Computed values

Q: What does RPBE ΔSCF on r2SCAN+rVV10 geometries give for a Cl atom (bonded to Al and 2 Ni of the surface) of adsorbed atomic Cl on pristine NiAl (110) facet (coverage 1.08 per nm²) (remark: its lab check passed, but had no case like this)?
A: The core-level Cl 2p3/2 binding energy (from the Fermi level, calibrated to one measured line) is 198.90 eV.

Q: What does r2SCAN ΔSCF on r2SCAN+rVV10 geometries give for a Cl atom (in Cl2HSi; bonded to Si, and to Zn of the surface) of reacted SiHCl3 (split into Cl2HSi (on O and Zn) and Cl (on Ga)) on bare a-InGaZnO₄ surface (coverage 0.86 per nm²) (remark: its lab check passed, but had no case like this; one small patch, and a learned potential made the glass; other products may be lower)?
A: The core-level Cl 2p3/2 binding energy (from the vacuum level of the adsorbate-free surface, calibrated to one measured line) is 206.32 eV.

Q: What does PBEsol ΔSCF on r2SCAN+rVV10 geometries give for a Cl atom (in Cl2MoO2; bonded to Mo, and to Al of the surface) of reacted MoO2Cl2 (split into ClMo (on Al), 2 × O (on Al) and Cl (on Al)) on bare Al(111) surface (coverage 0.91 per nm²) (remark: its lab check passed, but had no case like this; other products may be lower)?
A: The core-level Cl 2p3/2 binding energy (from the Fermi level, calibrated to one measured line) is 198.88 eV.

Task: estimate the HSE06 ΔSCF on r2SCAN+rVV10 geometries result for a Cl atom (bonded to Si of the surface; one of 2 alike) of reacted Cl2 (split into 2 × Cl (on Si)) on bare Si(100), with buckled dimers (p(2×2)) (coverage 0.85 per nm²) (remark: other products may be lower).
Answer: core-level Cl 2p3/2 binding energy (from the vacuum level of the adsorbate-free surface, calibrated to one measured line) 203.91 eV